Task: estimate the harmonic transition-state theory on RPBE//rev-vdW-DF2 result for the reaction Ru(Me-amd)2(CO)2* → Ru(Me-amd)(CO)2* + Me-amd* on Ru(10-15) precovered with 5.9 CO per nm² (1.69 nm² cell, Me-amd: N,N'-dimethylacetamidinate) (remark: any barrier to entering the layer is left out; may be too fast, as any rise to the separated fragments isn't counted).
Answer: base-10 logarithm of the reaction probability per incident gas molecule at 300 °C, if not blocked by the layer -19.8